At the DD-PBE0 on HSE06 geometries level, the (Mo_In–Si_In) defect complex in cubic indium oxide (charge +2, spin 1, on the In site with 6 O at a mean 2.19 Å and the In site with 6 O at a mean 2.19 Å, about C1 symmetry, nucleus: In with 6 O at 2.15 to 2.37 Å, 3.3 Å from the atom with the most spin) shows an indium-115 quadrupole coupling constant eQV_zz/h of 205 MHz and a net spin within the atom's Voronoi cell of 0.012 electrons. According to HISS, the (C_Ge–S_Ge) defect complex in germanium (total magnetic moment 1 μB for q = +1 and 0 μB for q = 0) (remark: from an extrapolated curve; such barriers missed their lab check, and real ones can be far lower) has a classical barrier to hole trapping by the defect in charge state 0, from configuration-coordinate curves of 0.28 eV. According to ωB97M-V/SMD//B3LYP-D4, cleavage of Si-C in SiF3-CH2OH(aq) under acid hydrolysis by H3O⁺, cluster model of an as-deposited or plasma-exposed low-k dielectric film (associative attack at 1 molar etchant, with 3 more water molecules included explicitly) (remark: this method missed its lab check; probably too high, as the hydronium must stay beside the bond) has a Gibbs free energy barrier at 25 °C (largest rise from the reactants or any preceding minimum) of 168.8 kJ mol⁻¹, a log₁₀(k_TST/s⁻¹) per bond (25 °C, [etchant] = 1 M) of -16.8 and an Eyring log(k_2/M⁻¹ s⁻¹) per bond at 25 °C and infinite dilution of -16.8. According to DLPNO-CCSD(T)/CBS//B3LYP-D4 plus ωB97M-V/SMD solvation, the aqueous cleavage of the Si-N bond of Si(OH)2F-NHSiH3 (a cluster model of silicon nitride) by the HO2⁻ anion with its O-O bond intact (associative attack at 1 molar etchant, with 3 more water molecules included explicitly) (remark: this method missed its lab check) has a reactant-complex free energy at 25 °C, referenced to the free reactants of -19.7 kJ mol⁻¹, a ΔG‡(TS1) vs. separated reactants (Si–O formation, 25 °C) of 9.8 kJ mol⁻¹, a G(first intermediate, adduct) − G(separated reactants) at 25 °C of -17.0 kJ mol⁻¹, a relative Gibbs energy of the adduct INT2 (25 °C, separated reactants as zero) of 12.7 kJ mol⁻¹, a G_rel of the 3rd TS (Si-N bond-breaking step, T = 25 °C, zero at isolated reactants) of 22.1 kJ mol⁻¹ and a product-complex free energy at 25 °C, referenced to the free reactants of -41.6 kJ mol⁻¹. According to hybrid DFT (HSE06), Er_Ti in anatase titanium dioxide (space group I4_1/amd, No. 141) (each chemical potential set to the energy per atom of the pure element) (remark: a hybrid suits this metal reservoir poorly; the guest's 4f shell is frozen; not checked against measurements) has a defect formation energy E^f for a mid-gap Fermi level of 1.61 eV, a thermodynamically stable charge state at E_F = E_VBM + E_g/2 of -1 e, a defect formation energy of the +3 charge state for E_F at the valence band edge of 0.17 eV, a defect formation energy of the +1 charge state for E_F at the valence band edge of 1.46 eV and a defect formation energy of the -1 charge state for E_F at the valence band edge of 3.45 eV. According to hybrid DFT (HSE06), Ni_Ga in gallium phosphide (total magnetic moment 2 μB for q = -1 and 1 μB for q = -2) (remark: such values missed their lab check) has an E_rel (q = -1, from the q = -2 geometry) of 0.17 eV, a Huang–Rhys S of the final charge state -1 after a vertical transition at the geometry of charge state -2 of 8.5, a 1D effective phonon energy ħΩ, charge -1, -1/-2 CCD of 19 meV, an E_rel (q = -2, from the q = -1 geometry) of 0.16 eV, a Huang–Rhys S of the final charge state -2 after a vertical transition at the geometry of charge state -1 of 8.1 and a 1D effective phonon energy ħΩ, charge -2, -1/-2 CCD of 18 meV. According to HSE06 ΔSCF on r2SCAN geometries, an In atom (with a share of the trapped electrons; neighbours O at 2.14, 2.24 and 2.30 Å; H at 2.10 Å; nearest metal Ga at 2.62 Å; 1.52 Å from the defect) at an O vacancy holding one H (charge -1; as H on metal; the missing O was bonded to 1 In and 2 Ga; nearest metals In at 1.5 Å, Ga at 2.1 Å, Ga at 2.1 Å, In at 3.2 Å and Ga at 3.4 Å) in a-In-Ga-O (cation ratio In:Ga = 2:1) (remark: not checked against measurements; a learned potential made the glass; the structure isn't a minimum in HSE06; it may ionize in a larger cell; metals trap two of the electrons, and in HSE06 such forms are almost never as stable as charge +1; without the cell's charged background, about 0.2 eV higher per unit of positive charge) has a ΔBE(In 3d) relative to the In mean in the defect-free film of -0.29 eV. At the harmonic transition-state theory on RPBE//rev-vdW-DF2 level, the reaction Rh(EtCp)(cod)* → Rh(cod)* + (EtCp)* on Rh(100) (cod: 1,5-cyclooctadiene) (remark: only an estimate, as no saddle converged) shows a log10 of the site-normalized backward rate constant in s⁻¹ at unit coverages, 300 °C of -12.4 and a log10 of the reaction probability per incident gas molecule at 300 °C of -12.0.